First-principles data

CaPdGa4 [Cmcm] was studied in r2SCAN, where its density of states N(E) averaged over approximately EF ± 0.4 eV equals 0.309 states/eV per atom.